DFT results

Formula & Space group & System & Method & Near-Fermi-level density of states (DOS, window half-width ≈ 0.4 eV) [states/eV per atom] \\
\hline
WIrRh2 & Amm2 & Mo substituting for W (site 2 of 2), 1 in 8 & HISS & 0.464 \\